At the r²SCAN level, Ca6Al2O(31-1) in C2/m, no. 12 (outermost layer Ca, subsurface Ca and Ca) shows an isotropic part of the surface stress tensor (positive for tension) of 0.9 N/m.
According to r²SCAN, La2Y3Pd2(001) in C2/m, no. 12 (outermost layer a half layer of Y, subsurface La) has an isotropic part of the surface stress tensor (positive for tension) of 0.9 N/m.
According to r²SCAN, a (010) slab of Ba5Ru2O9(O2) in C2/c, no. 15 (outermost layer Ba (out of Ba3Ru2), subsurface O, 4 O, Ba2Ru2 (out of Ba3Ru2) and 2 O) has an isotropic part of the surface stress tensor (positive for tension) of 0.3 N/m.
At the r²SCAN level, the (100) surface of YWN2 in Pnma (ending in N over N) shows an isotropic part of the surface stress tensor (positive for tension) of -2.7 N/m.
At the r²SCAN level, B2 FeSi(110) (outermost layer FeSi, subsurface FeSi) shows an isotropic part of the surface stress tensor (positive for tension) of 4.8 N/m.
At the r²SCAN level, CaCo2Ge2(001) in I4/mmm, no. 139 (outermost layer a half layer of Ca, subsurface Ge) shows an isotropic part of the surface stress tensor (positive for tension) of 0.4 N/m.
According to r2SCAN+rVV10, HgCdS2(010) in Pna21, no. 33 (outermost layer HgCdS2, subsurface HgCdS2) has an isotropic part of the surface stress tensor (positive for tension) of 0.3 N/m.
At the r2SCAN+rVV10 level, CuP15(1-10) in P-1, no. 2 (outermost layer 2 P, subsurface P) shows an isotropic part of the surface stress tensor (positive for tension) of -0.3 N/m.
According to r²SCAN, Ru2O5(100) in C2/c, no. 15 (outermost layer O, subsurface Ru) has an isotropic part of the surface stress tensor (positive for tension) of 0.4 N/m.
At the r²SCAN level, Cr3RhN(111) in Pm-3m, no. 221 (outermost layer a half layer of N, subsurface Cr3Rh) shows an isotropic part of the surface stress tensor (positive for tension) of 1.2 N/m.
At the r²SCAN level, YGa6(201) in P4/nbm, no. 125 (outermost layer Ga, subsurface Ga and YGa2) shows an isotropic part of the surface stress tensor (positive for tension) of 0.5 N/m.
At the r2SCAN+rVV10 level, Ag2InGaTe4(001) in I-42m, no. 121 (outermost layer a half layer of Ag, subsurface 2 Te) shows an isotropic part of the surface stress tensor (positive for tension) of 0.1 N/m.
According to r²SCAN, ScPd2In4(101) in P4/mmm, no. 123 (outermost layer a half layer of Sc, subsurface In) has an isotropic part of the surface stress tensor (positive for tension) of 1.0 N/m.
According to r²SCAN, the (10-10) surface of YbAl2Ge2 in P-3m1 (ending in half a plane of Yb over AlGe) has an isotropic part of the surface stress tensor (positive for tension) of -0.1 N/m.
According to r2SCAN+rVV10, Sn4Te5(01-11) in P-3m1, no. 164 (outermost layer a half layer of Te, subsurface Te and Sn) has an isotropic part of the surface stress tensor (positive for tension) of 0.1 N/m.
At the r²SCAN level, Pd7Se2(100) in P21/c, no. 14 (outermost layer Pd, subsurface Pd and Se) shows an isotropic part of the surface stress tensor (positive for tension) of 1.0 N/m.
At the r²SCAN level, the (100) surface of TiNiP in Pnma (ending in Ti over Ni) shows an isotropic part of the surface stress tensor (positive for tension) of -0.5 N/m.
According to r²SCAN, the (100) surface of SrSc2O4 in Cmcm (ending in SrSc2O4 over SrSc2O4) has an isotropic part of the surface stress tensor (positive for tension) of 0.4 N/m.
At the r²SCAN level, the (100) surface of Ba2Ti3O8 in C2/m (ending in Ba over O) shows an isotropic part of the surface stress tensor (positive for tension) of 0.4 N/m.
At the r²SCAN level, the (001) surface of Gd8Sn3O8 in C2/m (ending in half a plane of Sn over O) shows an isotropic part of the surface stress tensor (positive for tension) of 1.0 N/m.
According to r²SCAN, Er(OH)3(10-10) in P63/m, no. 176 (outermost layer O, subsurface 2 H) (remark: 4f levels left out) has an isotropic part of the surface stress tensor (positive for tension) of 0.7 N/m.
At the r2SCAN+U level, the (001) surface of ZnInVF6 in C2 (ending in half a plane of In over 3 F) shows an isotropic part of the surface stress tensor (positive for tension) of 0.2 N/m.
At the r²SCAN level, the (001) surface of Mg5Pt4Au in P4/mmm (ending in half a plane of Au over Mg) shows an isotropic part of the surface stress tensor (positive for tension) of 1.5 N/m.
At the r²SCAN level, a (10-12) slab of chloropyromorphite (Pb5(PO4)3Cl) (outermost layer O (out of Pb2O), subsurface O (out of Pb2O2), O, a half layer of Pb2P2O2, Pb2O (out of Pb2O2), 2 Pb (out of Pb2O) and O) shows an isotropic part of the surface stress tensor (positive for tension) of 0.3 N/m.
At the r²SCAN level, ZrAuZnSn(111) in Pmmm, no. 47 (outermost layer ZrAuZnSn, subsurface ZrAuZnSn) shows an isotropic part of the surface stress tensor (positive for tension) of 1.5 N/m.
According to r²SCAN, LaCuTeS(011) in P21/c, no. 14 (outermost layer Te, subsurface La) has an isotropic part of the surface stress tensor (positive for tension) of 0.6 N/m.
According to r²SCAN, the (0001) surface of low-temperature phase MnBi in P63/mmc (ending in half a plane of Mn over Bi) has an isotropic part of the surface stress tensor (positive for tension) of 0.8 N/m.
At the r²SCAN level, D019 Fe3Sn(10-11) (outermost layer 2 Fe, subsurface Sn) shows an isotropic part of the surface stress tensor (positive for tension) of 0.2 N/m.
At the r2SCAN+rVV10 level, the (10-12) surface of CaZn2Sb2 in P-3m1 (ending in Sb over Zn) shows an isotropic part of the surface stress tensor (positive for tension) of 0.2 N/m.
According to r2SCAN+rVV10, La5P4Se(001) in Immm, no. 71 (outermost layer a half layer of LaSe, subsurface P) has an isotropic part of the surface stress tensor (positive for tension) of 0.6 N/m.
According to r²SCAN, body-centered tetragonal In(001) (outermost layer In, subsurface In) has an isotropic part of the surface stress tensor (positive for tension) of 0.3 N/m.
At the r²SCAN level, the (10-10) surface of ZrCoSn in P-62m (ending in half a plane of ZrCoSn over Sn) shows an isotropic part of the surface stress tensor (positive for tension) of 1.6 N/m.